DFT results

| Crystal | Space group | Theory | Remark | Mixing energy relative to LaYO$_4$ and LaScO$_4$ in the Cm structure [meV per atom] |
|---|---|---|---|---|
| La2YScO8 | Cm | LDA | doubtful: it includes the strain energy of another functional's geometry | 4.215 |